First-principles data

MS-B86bl run on Fe3Zn2Ge (#166), parallel magnetic moments finished: net spin moment = 1.02 Bohr magnetons per atom
r²SCAN run on Sn3Pt12Cr (#123) finished: net spin moment = 0.21 Bohr magnetons per atom
PBEsol+SOC run on hexagonal SnMn3, at p = 2 GPa finished: net spin moment = 2.38 Bohr magnetons per atom
TM run on PdCo4Pt2 (#160) finished: net spin moment = 1.18 Bohr magnetons per atom
r²SCAN run on ordered MnSe0.5Te0.5 (#59) (remark: not the ground state) finished: net spin moment = 2.49 Bohr magnetons per atom
r²SCAN run on CrCdSi4O10 (#130), at the lattice parameters of MgCrSi4O10 finished: net spin moment = 0.25 Bohr magnetons per atom
optB88-vdW run on CoMnP (#189), at the lattice parameters of MnRhP finished: net spin moment = 1.05 Bohr magnetons per atom [observed: unstrained CoMnP (Pnma): saturation moment per atom = 1 μB (approximate)]
r2SCAN+D3(BJ)-ATM run on LiCa2RuO6 (I4/m), +1.6% uniaxial strain along [110] finished: net spin moment = 0.10 Bohr magnetons per atom
r²SCAN run on CuCo2IO6 (R3) finished: net spin moment = 0.40 Bohr magnetons per atom
r²SCAN run on AlAuNd (#189), at the lattice parameters of NdCuAl finished: net spin moment = 1.10 Bohr magnetons per atom
HSE06+D3(BJ) run on C10H8Cl2CuI2N2 (#2) finished: net spin moment = 0.04 Bohr magnetons per atom
r²SCAN run on HfTiCoIn (P4mm) finished: net spin moment = 0.36 Bohr magnetons per atom
LDA run on Cu3MoTi4 (#123) finished: net spin moment = 0.19 Bohr magnetons per atom
PBEsol run on VCu6In (P4/mmm) (remark: not the ground state) finished: net spin moment = 0.21 Bohr magnetons per atom
HSE06 run on Ga5Tb3O12 (#230) finished: net spin moment = 0.90 Bohr magnetons per atom
HSE06 run on BaGd2Se3 (P-3m1) (remark: not the ground state) finished: net spin moment = 2.44 Bohr magnetons per atom
PBEsol run on PtCo2Fe3Mn2 (#12), +1.2% [001] uniaxial strain finished: net spin moment = 2.20 Bohr magnetons per atom
GAM run on MoPbF6 (#148) finished: net spin moment = 0.25 Bohr magnetons per atom
r²SCAN run on InCo7 (#225), at p = 2.5 GPa finished: net spin moment = 1.46 Bohr magnetons per atom
LDA run on CuSr2P2O8 (#12) finished: net spin moment = 0.02 Bohr magnetons per atom
HSE06 run on Mn7Ge (Fm-3m) finished: net spin moment = 3.62 Bohr magnetons per atom
PBEsol+SOC run on AlMn (#123), +1.5% [110] uniaxial strain finished: net spin moment = 1.13 Bohr magnetons per atom
r²SCAN run on Co2CaAs2 (#139) finished: net spin moment = 0.33 Bohr magnetons per atom
HSE06 run on BaNpO3 (Pm-3m) finished: net spin moment = 0.60 Bohr magnetons per atom
BEEF-vdW run on KMnBiCl6 (P312), spins alternating (10-11) planes finished: net spin moment = 0.00 Bohr magnetons per atom
optB86b-vdW+SOC run on GaIr2Fe (#225), at p = 6 GPa finished: net spin moment = 1.04 Bohr magnetons per atom
MGGAC run on Ni3HoB2 (#191) (remark: not the ground state) finished: net spin moment = 0.62 Bohr magnetons per atom
r²SCAN run on Ni3Pt2Co2 (#160) finished: net spin moment = 0.93 Bohr magnetons per atom
optB88-vdW run on TaNiCo4 (F-43m), on the lattice of TaIrCo4 finished: net spin moment = 0.69 Bohr magnetons per atom
HSE06 run on AlCoFe2C (#123), at p = 1.5 GPa finished: net spin moment = 1.18 Bohr magnetons per atom
r²SCAN run on SrRuO3 (Imma), -1% biaxial strain in the (010) plane finished: net spin moment = 0.40 Bohr magnetons per atom [observed: unstrained SrRuO3 (perovskite): saturation moment per atom = 0.32 μB (approximate, ground state)]
SCAN run on Au4MnTe4 (I-42m) finished: net spin moment = 0.45 Bohr magnetons per atom